## Be3Hg5S6Se2 in P3m1, no. 156
DFT-r2SCAN results
remark: without LO-TO splitting
highest phonon wavenumber at q = 0 (without LO–TO splitting): 637 cm⁻¹

## Nb4RuMo3 in P4/mmm
r2SCAN+SOC results
atomic volume: 16.5 Å³/atom

## Ga2Al5P7 in R3m, no. 160
AM05 results
remark: doubtful: it includes the strain energy of another functional's geometry
formation energy from the elements: -0.50 eV atom⁻¹

## Hf3Si2 in P4/mbm
HSE03 results
near-Fermi-level density of states (DOS, window half-width ≈ 0.2 eV): 0.534 states/eV per atom

## Ti2WAl in P4/mmm, no. 123
DFT-r2SCAN results
formation energy from the elements: -0.30 eV atom⁻¹

## Zr4PdAg in Cmmm, no. 65
DFT-r2SCAN results
atomic volume: 20.7 Å³/atom

## Sr3Ga3Ge2SbO14 in P321, no. 150, +3% biaxial strain in the (0001) plane, other dimensions held
DFT-r2SCAN results
ε(0): 14.2

## Ti6NiAs2 in P-62m
PET-OMat-S (machine-learned potential) results
incompressibility: 134 GPa